Computed values

RPBE run on single adsorbed tungsten atom on (100)-oriented copper strained 3% in biaxial tension (remark: the same calculation in r2SCAN+rVV10 missed its lab check on metal adatoms; the adatom is metastable, as it's lower once it enters or rearranges the surface; functionals disagree on its spin) finished: adsorption energy relative to the free atom (negative = bound) = -3.066 eV
RPBE run on B adatom on Mo(110) (remark: not checked against measurements) finished: adsorption energy relative to the free atom (negative = bound) = -5.814 eV
RPBE run on isolated Ta atom on Ru(0001) precovered with 1 ML of fcc-site H (remark: the same calculation in r2SCAN+rVV10 missed its lab check on metal adatoms; the adatom is metastable, as it's lower once it enters or rearranges the surface) finished: adsorption energy relative to the free atom (negative = bound) = -5.136 eV
RPBE run on a single Cu adatom on W(110) with Bi in a quarter of its top layer (remark: the same calculation in r2SCAN+rVV10 missed its lab check on metal adatoms; the adatom is metastable, as it's lower once it enters or rearranges the surface; the added element's arrangement is assumed) finished: adsorption energy relative to the free atom (negative = bound) = -2.637 eV